Computed values

ordered Rb0.5K0.5N3 in I422 was studied in LDA, where its transverse speed of sound in a polycrystal equals 2.264 km/s and its elastic Debye temperature equals 301.2 K.